PBE+D3(BJ) run on LiH2N (No. 113) finished: energy relative to the I-4 structure = 15.88 meV/atom